Simulation summary

RPBE predicts that Ca diffusion in bulk Rh (remark: the same calculation in r2SCAN missed its lab check) has a Ca_Rh–V_Rh pair migration barrier of 1.67 eV.